Simulation summary

At the HSE06+D3 level, AgScTe2 in P-3m1 shows a calculated Eg (direct) of 1.685 eV.

At the DD-RSH-CAM level, ordered AgIn0.5Al0.5Se2 in I-4 shows a calculated Eg (direct) of 2.001 eV.